According to r2SCAN, Y substituting for Zr in Rb2ZrCl4Br2 (C2/m) (1 in 4) (remark: doubtful) has a net spin magnetic moment per cell of 0.991 μ_B.
At the Hartree-Fock level, Zr on the Ti site (ZrTi) in NiCr2TiO6 (R3, #146) (1/4 substitution) shows a net spin magnetic moment per cell of 16 μ_B and a maximum spin magnetic moment on a single atom of 2.750 μ_B.
According to r2SCAN, Si on the Ge site (SiGe) in Cr3GeC (Cmcm, #63) (1/6 substitution) (remark: doubtful) has a net spin magnetic moment per cell of 20.64 μ_B.
At the PBEsol level, a neutral H vacancy in Li4HF3 (Pm-3m) (32-atom cell) shows a net spin magnetic moment per cell of 0.999 μ_B and a maximum spin magnetic moment on a single atom of 0.017 μ_B.
According to r2SCAN, P on the O site (PO) (site 4 of 5) in Na2H4NiSe2O10 (P-1, #2) (1/20 substitution) has a net spin magnetic moment per cell of 5 μ_B and a maximum spin magnetic moment on a single atom of 1.719 μ_B.
At the PBEsol+U level, N on the O site (N_{O}) in vanadyl difluoride (P21/c, #14) (1/8 substitution) shows a net spin magnetic moment per cell of 7 μ_B and a maximum spin magnetic moment on a single atom of 1.059 μ_B.
At the r2SCAN+D3(BJ)-ATM level, a neutral F vacancy (VF) (3-fold site) in rubidium difluoroiodate (Pca21, #29) (calculated in a cell of 24 atoms) shows a net spin magnetic moment per cell of 1 μ_B and a maximum spin magnetic moment on a single atom of 0.162 μ_B.
At the BEEF-vdW level, a neutral native P interstitial (P_{i}) in ordered In0.375Ga0.25Al0.375P (Pm, #6) (calculated in a cell of 32 atoms) (remark: doubtful) shows a net spin magnetic moment per cell of 1 μ_B and a maximum spin magnetic moment on a single atom of 0.166 μ_B.
According to MS-PBEl, Cr on the Ru site (CrRu) in L12 NbRu3 (1/24 substitution) (remark: doubtful) has a net spin magnetic moment per cell of 2.152 μ_B.
At the LDA level, Sb on the vanadium site (Sb_{V}) (next to 1 S and 5 Se) in ordered MoVS2.5Se1.5 (Pm, #6) (1/4 substitution) (remark: doubtful) shows a net spin magnetic moment per cell of 0.005 μ_B.
According to r2SCAN+D3(BJ)-ATM, Hf on the Mg site (HfMg) in magnesia (1/27 substitution) has a net spin magnetic moment per cell of 1.926 μ_B and a maximum spin magnetic moment on a single atom of 0.796 μ_B.
At the r2SCAN level, Mn substituting for Ir in IrAlF6 (R-3) (1 in 4) shows a net spin magnetic moment per cell of 4 μ_B and a maximum spin magnetic moment on a single atom of 3.852 μ_B.
At the r2SCAN level, P on the S site (PS) (next to 1 Cr and 2 In) in a sheet of InCrS3 (1/12 substitution) shows a net spin magnetic moment per cell of 11 μ_B and a maximum spin magnetic moment on a single atom of 2.904 μ_B.
At the r2SCAN level, H substituting for O (1-fold site) in alpha-V2O5 (Pmmn) (1 in 20) (remark: doubtful: the cell isn't fully relaxed) shows a net spin magnetic moment per cell of 1 μ_B and a maximum spin magnetic moment on a single atom of 0.267 μ_B.
According to WC, Ta on the Ca site (TaCa) (site 2 of 2) in two-layer pseudowollastonite (monocalcium silicate) (1/6 substitution) has a net spin magnetic moment per cell of 2.998 μ_B and a maximum spin magnetic moment on a single atom of 2.205 μ_B.
According to PBEsol, a neutral O vacancy (Vac_{O}) (site 8 of 8) in HfTi2VO8 (Cm, #8) (calculated in a cell of 36 atoms) has a net spin magnetic moment per cell of 5 μ_B and a maximum spin magnetic moment on a single atom of 1.122 μ_B.
At the PBEsol level, a neutral Cl vacancy (VCl) in Rb2PdBr4Cl2 (I4/mmm, #139) (calculated in a cell of 36 atoms) shows a net spin magnetic moment per cell of 1 μ_B and a maximum spin magnetic moment on a single atom of 0.414 μ_B.
According to PBEsol, Mn on the Cd site (MnCd) (site 3 of 3) in ordered Mg0.4Cd0.6S0.8Se0.2 (R3m, #160) (Mn doping level: 8.33%) has a net spin magnetic moment per cell of 5 μ_B and a maximum spin magnetic moment on a single atom of 4.162 μ_B.
At the PBEsol level, vanadium on the Al site (site 1 of 3) in TiAl2 (Cmmm, #65) (1/24 substitution) (remark: doubtful) shows a net spin magnetic moment per cell of 0.186 μ_B.
At the DD-PBE0 level, a neutral native Zr interstitial (Zr_{i}) in cesium hexachlorozirconate (Fm-3m, #225) (calculated in a cell of 36 atoms) shows a net spin magnetic moment per cell of 2 μ_B and a maximum spin magnetic moment on a single atom of 1.178 μ_B.
According to LDA, Zr on the Zn site (ZrZn) in stannite Cu2ZnSiTe4 (1/5 substitution) (remark: doubtful) has a net spin magnetic moment per cell of 0.223 μ_B and a maximum spin magnetic moment on a single atom of 0.096 μ_B.
According to PBEsol+U, S on the O site (SO) (site 2 of 4) in Ba2MnO3 (C2/c, #15) (1/12 substitution) (remark: not the ground state) has a net spin magnetic moment per cell of 20 μ_B and a maximum spin magnetic moment on a single atom of 4.499 μ_B.
According to HISS, a neutral H interstitial in FeCo2PtN (P4/mmm) (30-atom cell) has a net spin magnetic moment per cell of 42.14 μ_B and a maximum spin magnetic moment on a single atom of 3.231 μ_B.
According to PBEsol+SOC, Sb on the Se site (SbSe) in ordered SrSe0.8Te0.2 (I4/m, #87) (1/16 substitution) (remark: doubtful: the moment doesn't fit the electron count, so bands are partly filled on this k-mesh) has a net spin magnetic moment per cell of 0.724 μ_B, a maximum spin magnetic moment on a single atom of 0.163 μ_B and a maximum absolute site-resolved orbital moment m_orb of 0.073 μ_B.